DFT results

formula & space group & system & method & remark & surface energy [J/m2] \\
\hline
Ge1 Ni5(110) surface & Cmme & 8.1 Å film & MACE-MPA-0 (machine-learned potential) & - & 1.99 \\
WCr4 & I4/m & (110) surface, 4.6 Å film & LDA & doubtful: it includes the strain energy of another functional's geometry & 3.79 \\
Ge3 O8 Zn2(100) surface & C2/m & 14.4 Å film & LDA & doubtful: it includes the strain energy of another functional's geometry & 0.63 \\
thorium nitride fluoride(10$\bar{1}$0) surface & R$\bar{3}$m & 5.7 Å film & HSE06 & - & 1.44 \\
RbAlPH & P63mc & (11-20) surface, 9.9 Å film & LDA & doubtful: it includes the strain energy of another functional's geometry & 0.61 \\
double perovskite Sr$_{2}$InNbO$_{6}$(010) surface & P2$_{1}$/c & 11.5 Å film & MACE-MPA-0 (machine-learned potential) & - & 1.02 \\
Co1 Mg1 Ru1 Si1(110) surface & F$\bar{4}$3m & 10.3 Å film & HSE06 & doubtful: it includes the strain energy of another functional's geometry & 2.02 \\
Pt1 Sb1 Se1(001) surface & P2$_{1}$3 & 6.3 Å film & rev-vdW-DF2 & doubtful: it includes the strain energy of another functional's geometry & 0.69 \\
Cd4 Hg1 S4 Te1(010) surface & Cm & 6.3 Å film & PBEsol & - & 0.37 \\
As3 Ga2 In1(110) surface & C222$_{1}$ & 11.0 Å film & HSE06 & - & 0.87 \\
Al2 Ga3 N2 P3(100) surface & I$\bar{4}$m2 & 7.2 Å film & MACE-MPA-0 (machine-learned potential) & doubtful: the cells may differ in a second way, such as a distortion that only some of them made, so their differences needn't come from the stated change & 0.72 \\
Sc2FeAl4Ge2 & I4/mmm & (101) surface, 7.8 Å film & PET-MAD-S 1.6 (machine-learned potential) & - & 1.72 \\
Cd1 O2 Rb2(001) surface & Pbcn & 9.4 Å film & PBEsol & - & 0.37 \\
Cu4 Pt5(100) surface & I4/mmm & 16.1 Å film & MS-B86bl & doubtful: it includes the strain energy of another functional's geometry & 1.73 \\
Al4 In1 P5(100) surface & I$\bar{4}$ & 4.4 Å film & PET-OMat-S (machine-learned potential) & - & 1.05 \\
Hg1 S1 Sn1(010) surface & P2$_{1}$/m & 11.9 Å film & PBEsol+D3(BJ) & doubtful: it includes the strain energy of another functional's geometry & 0.65 \\
SrNiCu2 & R-3m & (10-10) surface, 4.7 Å film & r²SCAN & - & 1.18 \\
lithium stannate(100) surface & Cmc2$_{1}$ & 15.1 Å film & r2SCAN+rVV10 & doubtful: it includes the strain energy of another functional's geometry & 0.80 \\
Al3 Ca2(100) surface & Fdd2 & 12.7 Å film & HSE06 & doubtful: it includes the strain energy of another functional's geometry & 0.90 \\
Cu2 V1(10$\bar{1}$0) surface & P6/mmm & 17.9 Å film & r²SCAN & - & 2.63 \\
Co2 Mg1 Nb1(110) surface & P4/mmm & 6.4 Å film & HSE06 & doubtful: it includes the strain energy of another functional's geometry & 2.04 \\
Ca2MgAsSb & Cmc21 & (100) surface, 8.8 Å film & r²SCAN & - & 0.91 \\
Cr2GaC & R3m & (11-20) surface, 7.1 Å film & r²SCAN & doubtful: it includes the strain energy of another functional's geometry & 1.90 \\
Ga1 Nb1 Zr1(100) surface & P4/nmm & 7.6 Å film & PBEsol & - & 2.27 \\
Cl3 F1 Rb2 V1(100) surface & Immm & 4.2 Å film & HSE06 & not the ground state & 0.26 \\
Ba1 Ge1 Pd1 Si2(100) surface & I4mm & 4.4 Å film & optPBE-vdW & doubtful: it includes the strain energy of another functional's geometry & 0.81 \\
Ga1 Ti2(001) surface & Cmcm & 4.5 Å film & r2SCAN+SOC & doubtful: it includes the strain energy of another functional's geometry & 1.96 \\
Fe1 Ir2 Ti3(101) surface & P4/mmm & 11.2 Å film & r²SCAN & - & 2.73 \\
Pd1 Sc2 Zr1(110) surface & P4/mmm & 7.0 Å film & r2SCAN+SOC & - & 1.38 \\
Pt12 W1(001) surface & Im$\bar{3}$ & 3.7 Å film & r2SCAN+D3(BJ) & doubtful: it includes the strain energy of another functional's geometry & 2.51 \\
Fe1 Ti4(100) surface & I4/m & 14.1 Å film & EAM (force field) & - & 1.77 \\
Ir1 V3 Zr2(10$\bar{1}$0) surface & P6$_{3}$/mmc & 8.9 Å film & r²SCAN & - & 2.45 \\